A neutral Pd vacancy in CuPd2Fe (P4/mmm) (32-atom cell, from the pure elements) was studied in r2SCAN meta-GGA, where its E_form equals 1.85 eV.
Within GGA-PBEsol, a neutral Pt vacancy (site 3 of 4) in Pt9MnZr2 (P4/mmm) (24-atom cell, from the pure elements) is found to have an E_form of 2.36 eV.
Within r2SCAN meta-GGA, a neutral Au vacancy (next to 3 Au, 2 Mg and 7 Pd) in Au5Pd5Mg2 (C2/m) (36-atom cell, from the pure elements) is found to have an E_form of 1.40 eV.
Within r2SCAN meta-GGA, neutral antisite Zr on the Al sublattice in Al4Ta2Zr (I4/mmm) (28-atom cell, from the pure elements) is found to have an E_form of 1.91 eV.
A neutral C vacancy in SnY2C (R-3m) (28-atom cell, from the pure elements) was studied in GGA-PBEsol, where its E_form equals 0.90 eV.
A neutral native Pd interstitial in PdTe (R3m) (30-atom cell, Te-rich) was studied in optB88-vdW (remark: doubtful: it includes the strain energy of another functional's geometry), where its E_form equals 1.14 eV.
Within HSE06 hybrid DFT, a neutral As vacancy (site 8 of 8) in ordered In0.125Ga0.875As (Pm) (32-atom cell, from the pure elements) (remark: doubtful: it includes the strain energy of another functional's geometry) is found to have an E_form of 3.70 eV.
Neutral antisite Al on the Ru sublattice (next to 4 Al, 1 Nb and 3 Ti) in Al3Ru6NbTi2 (P-3m1) (36-atom cell, from the pure elements) was studied in GGA-PBEsol, where its E_form equals 0.22 eV.
Within HSE06 hybrid DFT, neutral antisite Si on the C sublattice in Sn2Si5C (Pm) (32-atom cell, from the pure elements) (remark: doubtful: it includes the strain energy of another functional's geometry) is found to have an E_form of -3.18 eV.
Within optB86b-vdW, a neutral Sb vacancy in Rh6HfSb (P4/mmm) (32-atom cell, from the pure elements) (remark: doubtful: it includes the strain energy of another functional's geometry) is found to have an E_form of 3.68 eV.
Within PBEsol+D3(BJ), a neutral interstitial O atom in Al2MgBa2As4 (C2/m) (36-atom cell, from the pure elements) (remark: doubtful: it includes the strain energy of another functional's geometry) is found to have an E_form of -2.89 eV.
A neutral native Si interstitial in Ga4Zn3Sr2Si (P-4m2) (30-atom cell, from the pure elements) was studied in r2SCAN+rVV10, where its E_form equals 2.40 eV.
Within HSE06 hybrid DFT, a neutral Al-on-Au antisite (next to 2 Al and 10 Au) in Au5Al (P-62m) (36-atom cell, Au-rich) (remark: doubtful: it includes the strain energy of another functional's geometry) is found to have an E_form of -0.14 eV.
Within OFR2, neutral antisite Ag on the Ca sublattice in Ag4CaP2 (P42/mnm) (28-atom cell, from the pure elements) (remark: doubtful: it includes the strain energy of another functional's geometry) is found to have an E_form of 3.77 eV.
A neutral Te vacancy (site 4 of 5) in Cd5MgSTe5 (P3m1) (36-atom cell, from the pure elements) was studied in DFT-LDA (remark: doubtful: it includes the strain energy of another functional's geometry), where its E_form equals 3.40 eV.
Within MS1, a neutral N interstitial in Au5SiSb (P4/mmm) (28-atom cell, from the pure elements) (remark: doubtful: it includes the strain energy of another functional's geometry) is found to have an E_form of 2.61 eV.